Computed values

C15 Al2Sc (Fd-3m); rev-vdW-DF2; highest phonon frequency, without LO-TO splitting: 461 cm-1; zero-point energy: 0.042 eV/atom; vibrational entropy at 298 K per mole of formula units: 76.7 J/(mol K)
IrF3 (R-3c); rev-vdW-DF2; highest phonon frequency, without LO-TO splitting: 550 cm-1; zero-point energy: 0.058 eV/atom; vibrational entropy at 298 K per mole of formula units: 88.7 J/(mol K)
TaI5 (Pnma); rev-vdW-DF2; highest phonon frequency, without LO-TO splitting: 195 cm-1; zero-point energy: 0.016 eV/atom; vibrational entropy at 298 K per mole of formula units: 312.0 J/(mol K)
VF5 (Pnma); rev-vdW-DF2 (remark: has imaginary modes); highest phonon frequency, without LO-TO splitting: 812 cm-1; zero-point energy: 0.060 eV/atom; vibrational entropy at 298 K per mole of formula units: 154.6 J/(mol K)
beta-Ta2H (C222); rev-vdW-DF2; highest phonon frequency, without LO-TO splitting: 1426 cm-1; zero-point energy: 0.095 eV/atom; vibrational entropy at 298 K per mole of formula units: 75.9 J/(mol K)
Zr2Si (I4/mcm); rev-vdW-DF2; highest phonon frequency, without LO-TO splitting: 336 cm-1; zero-point energy: 0.039 eV/atom; vibrational entropy at 298 K per mole of formula units: 83.2 J/(mol K)
Ni5P4 (P63mc); rev-vdW-DF2; highest phonon frequency, without LO-TO splitting: 471 cm-1; zero-point energy: 0.046 eV/atom; vibrational entropy at 298 K per mole of formula units: 220.5 J/(mol K)
NbBr4 (C2/m); rev-vdW-DF2; highest phonon frequency, without LO-TO splitting: 287 cm-1; zero-point energy: 0.024 eV/atom; vibrational entropy at 298 K per mole of formula units: 206.8 J/(mol K)
zincblende CoN; rev-vdW-DF2 (remark: has imaginary modes); highest phonon frequency, without LO-TO splitting: 637 cm-1; zero-point energy: 0.068 eV/atom; vibrational entropy at 298 K per mole of formula units: 43.5 J/(mol K)
Ta2Si (I4/mcm); rev-vdW-DF2; highest phonon frequency, without LO-TO splitting: 436 cm-1; zero-point energy: 0.039 eV/atom; vibrational entropy at 298 K per mole of formula units: 90.3 J/(mol K)
cubic Sc2O3 (Ia-3); rev-vdW-DF2; highest phonon frequency, without LO-TO splitting: 651 cm-1; zero-point energy: 0.068 eV/atom; vibrational entropy at 298 K per mole of formula units: 83.6 J/(mol K)
B20 AlPt (P213); rev-vdW-DF2; highest phonon frequency, without LO-TO splitting: 361 cm-1; zero-point energy: 0.036 eV/atom; vibrational entropy at 298 K per mole of formula units: 63.8 J/(mol K)
Ta5N6 (P63/mcm); rev-vdW-DF2; highest phonon frequency, without LO-TO splitting: 672 cm-1; zero-point energy: 0.070 eV/atom; vibrational entropy at 298 K per mole of formula units: 213.4 J/(mol K)
RhF3 (R-3c); rev-vdW-DF2; highest phonon frequency, without LO-TO splitting: 541 cm-1; zero-point energy: 0.060 eV/atom; vibrational entropy at 298 K per mole of formula units: 81.3 J/(mol K)
CdCl2-type CoCl2; rev-vdW-DF2 (remark: open d shells are described poorly without a U); highest phonon frequency, without LO-TO splitting: 256 cm-1; zero-point energy: 0.031 eV/atom; vibrational entropy at 298 K per mole of formula units: 101.2 J/(mol K)
Co3Si (P63/mmc); rev-vdW-DF2; highest phonon frequency, without LO-TO splitting: 371 cm-1; zero-point energy: 0.044 eV/atom; vibrational entropy at 298 K per mole of formula units: 98.3 J/(mol K)
Cu3P (P63cm); rev-vdW-DF2; highest phonon frequency, without LO-TO splitting: 326 cm-1; zero-point energy: 0.029 eV/atom; vibrational entropy at 298 K per mole of formula units: 151.8 J/(mol K)
Ti4P3 (I-43d); rev-vdW-DF2; highest phonon frequency, without LO-TO splitting: 396 cm-1; zero-point energy: 0.048 eV/atom; vibrational entropy at 298 K per mole of formula units: 162.2 J/(mol K)
δ′-NbN (P63/mmc); rev-vdW-DF2; highest phonon frequency, without LO-TO splitting: 646 cm-1; zero-point energy: 0.072 eV/atom; vibrational entropy at 298 K per mole of formula units: 31.1 J/(mol K)
orthorhombic PdSi; rev-vdW-DF2; highest phonon frequency, without LO-TO splitting: 360 cm-1; zero-point energy: 0.038 eV/atom; vibrational entropy at 298 K per mole of formula units: 59.0 J/(mol K)
WI2 (Cmce); rev-vdW-DF2; highest phonon frequency, without LO-TO splitting: 232 cm-1; zero-point energy: 0.022 eV/atom; vibrational entropy at 298 K per mole of formula units: 131.4 J/(mol K)
Cu15Si4 (I-43d); rev-vdW-DF2; highest phonon frequency, without LO-TO splitting: 310 cm-1; zero-point energy: 0.032 eV/atom; vibrational entropy at 298 K per mole of formula units: 630.8 J/(mol K)
cubic Ni4N; rev-vdW-DF2; highest phonon frequency, without LO-TO splitting: 646 cm-1; zero-point energy: 0.044 eV/atom; vibrational entropy at 298 K per mole of formula units: 156.3 J/(mol K)
WOF4 (I4); rev-vdW-DF2 (remark: has imaginary modes); highest phonon frequency, without LO-TO splitting: 1051 cm-1; zero-point energy: 0.062 eV/atom; vibrational entropy at 298 K per mole of formula units: 154.9 J/(mol K)
Nb3Cl7 (Cmce); rev-vdW-DF2; highest phonon frequency, without LO-TO splitting: 377 cm-1; zero-point energy: 0.038 eV/atom; vibrational entropy at 298 K per mole of formula units: 293.0 J/(mol K)
Ir2Si (Pnma); rev-vdW-DF2; highest phonon frequency, without LO-TO splitting: 392 cm-1; zero-point energy: 0.036 eV/atom; vibrational entropy at 298 K per mole of formula units: 94.9 J/(mol K)
Zn7Ta6 (R-3m); rev-vdW-DF2; highest phonon frequency, without LO-TO splitting: 301 cm-1; zero-point energy: 0.028 eV/atom; vibrational entropy at 298 K per mole of formula units: 453.7 J/(mol K)
NbI5 (P-1); rev-vdW-DF2 (remark: has imaginary modes); highest phonon frequency, without LO-TO splitting: 226 cm-1; zero-point energy: 0.017 eV/atom; vibrational entropy at 298 K per mole of formula units: 309.0 J/(mol K)
Rh2Si (Pnma); rev-vdW-DF2; highest phonon frequency, without LO-TO splitting: 366 cm-1; zero-point energy: 0.038 eV/atom; vibrational entropy at 298 K per mole of formula units: 86.6 J/(mol K)
Zn5V4 (I4/mmm); rev-vdW-DF2; highest phonon frequency, without LO-TO splitting: 317 cm-1; zero-point energy: 0.033 eV/atom; vibrational entropy at 298 K per mole of formula units: 285.1 J/(mol K)
TaBr5 (Pnma); rev-vdW-DF2; highest phonon frequency, without LO-TO splitting: 261 cm-1; zero-point energy: 0.021 eV/atom; vibrational entropy at 298 K per mole of formula units: 275.9 J/(mol K)
Zr3O (R-3c); rev-vdW-DF2; highest phonon frequency, without LO-TO splitting: 441 cm-1; zero-point energy: 0.042 eV/atom; vibrational entropy at 298 K per mole of formula units: 110.1 J/(mol K)